DFT results

YSc5Ga6O18 (P3, trigonal) by MACE-MPA-0 (machine-learned potential) -> cell volume per atom 11.5 Å3/atom
Fr2PdH6(110) surface (Fm-3m, cubic), 6.4 Å thin film by PBEsol -> IP 4.89 eV
Pb2GeBr6 (P-31m), sheet, 4 layers by HSE03 -> electron affinity (EA) 3.79 eV
Cd5S3Se2(100) surface (Immm, orthorhombic), 5.8 Å thin film by LDA (remark: doubtful: it includes the strain energy of another functional's geometry) -> surface formation energy 0.88 J/m2
Ti4CoCu3 (I4mm, tetragonal), neutral vacancy on the titanium sublattice (VTi) (site 1 of 3), 32 atoms per supercell by PBEsol -> mean density of states in a window of roughly ±0.4 eV centred on E_F 0.980 states/eV per atom
BaAl2Te4(101) surface (P4/nbm, tetragonal), 5.2 Å thin film by r2SCAN -> theoretical direct gap E_g,dir 2.499 eV
YAgSe2 (P-421m, tetragonal) by r2SCAN -> formation energy from the elements -1.45 eV per atom
IrRh3Co4Al8 (P4/mmm, tetragonal) by BEEF-vdW -> net magnetic moment μ 0.05 μ_B/atom